Task: estimate the r²SCAN+rVV10 result for orthorhombic ZnIn2S4 (Imma, orthorhombic).
Answer: formation enthalpy -0.77 eV atom⁻¹

Q: What does r²SCAN+rVV10 give for cubic K3NbSe4 (I-43m, cubic)?
A: The crystal density is 3.49 g/cm^3, the ΔE vs. competing phases is 28 meV atom⁻¹ and the cohesive energy per atom is 3.83 eV atom⁻¹.

Q: What does r²SCAN+U give for cubic TlCoCl3 (Pm-3m, cubic)?
A: The average volume per atom is 23.5 A^3/atom.

Task: estimate the an optimally tuned hybrid (PBE-based) result for MgBe2As2 (P-3m1).
Answer: SR exact-exchange weight from optimal tuning 28.6 % and Wannier function spread (tuning orbital) 2.91 Å²